When Ba3ZrTi2O9 in Amm2, orthorhombic ((001) in-plane biaxial strain of -0.5%) is calculated with PET-OMat-S+D3(BJ) (machine-learned potential), the energy relative to the unstrained structure is 0.704 meV per atom and the average in-plane stress (tensile positive) is -1.689 GPa.
We ran SevenNet-l3i5 (machine-learned potential) on AgAuGa2Se4 in I-4 (+2.25% uniaxial strain along [100]) and found that its energy relative to the unstrained structure is 1.093 meV per atom and its axial stress under uniaxial loading (tensile positive) is 0.654 GPa.
We ran DFT (PBEsol) on CrPt7 in I4/mmm, tetragonal (+3% [001] uniaxial strain, lateral dimensions fixed) (remark: doubtful) and found that its energy relative to the unstrained structure is 14.69 meV per atom.
We ran DFT (PBEsol) on SnO2 in Fd-3m, cubic ([110], [001] shear strain component = +3%) and found that its energy relative to the unstrained structure is 2.977 meV per atom and its shear stress component is 2.131 GPa.
We ran DFT (PBEsol) on NbMoCr3C2 in Cm (-2% uniaxial strain along [001]) and found that its energy relative to the unstrained structure is 2.157 meV per atom and its axial stress under uniaxial loading (tensile positive) is -3.089 GPa.
We ran revTPSS on SiP2O7 in P6_3/m, hexagonal (+2% biaxial strain in (0001), no Poisson relaxation) and found that its energy relative to the unstrained structure is 3.402 meV per atom and its average in-plane stress (tensile positive) is 2.944 GPa.
We ran MACE-MPA-0 (machine-learned potential) on Sr3Al3Si2SbO14 in P321, trigonal ((0001) in-plane biaxial strain of -0.75%) and found that its energy relative to the unstrained structure is 0.804 meV per atom and its average in-plane stress (tensile positive) is -1.319 GPa.
We ran DFT (PBEsol) on TlSe-type In0.5Ga0.5Te ((100) in-plane biaxial strain of -2%) and found that its energy relative to the unstrained structure is 5.272 meV per atom and its average in-plane stress (tensile positive) is -1.440 GPa.
When Ti5Al in Cmmm, orthorhombic ((001) in-plane biaxial strain of +0.8%) is calculated with DFT (PBEsol), the energy relative to the unstrained structure is 0.799 meV per atom and the average in-plane stress (tensile positive) is 1.060 GPa.
When paratellurite (TeO2) (+1% uniaxial deformation along [001]) is calculated with SevenNet-0 (machine-learned potential), the energy relative to the unstrained structure is 0.240 meV per atom and the axial stress under uniaxial loading (tensile positive) is 0.463 GPa.
We ran EAM (force field) on L11 PtCu in R-3m (-1.6% biaxial strain in the (10-10) plane) and found that its energy relative to the unstrained structure is 4.665 meV per atom and its average in-plane stress (tensile positive) is -3.709 GPa.
When Cd3CaO4 in Cmmm, orthorhombic ((001) in-plane biaxial strain of -0.5%) is calculated with MS-B86bl, the energy relative to the unstrained structure is 0.156 meV per atom and the average in-plane stress (tensile positive) is -1.201 GPa.
When SnSSe in P6_3mc, hexagonal ((0001) in-plane biaxial strain of +1%) is calculated with PET-OMat-S+D3(BJ) (machine-learned potential), the energy relative to the unstrained structure is 1.968 meV per atom and the average in-plane stress (tensile positive) is 1.308 GPa.
We ran Stillinger-Weber (force field) on Cd7STe6 in R3m, rhombohedral ((0001) in-plane biaxial strain of +0.5%) and found that its energy relative to the unstrained structure is 0.439 meV per atom and its average in-plane stress (tensile positive) is 0.447 GPa.
When Sr2PtAl in R3m, rhombohedral ((0001) in-plane biaxial strain of +2.4%) is calculated with DFT (PBEsol) (remark: doubtful), the energy relative to the unstrained structure is 8.183 meV per atom.
We ran PET-MAD-S 1.6 (machine-learned potential) on TaTiMoPd in P4mm, tetragonal ([100], [001] shear strain component = +3%) and found that its energy relative to the unstrained structure is 2.938 meV per atom and its shear stress component is 1.861 GPa.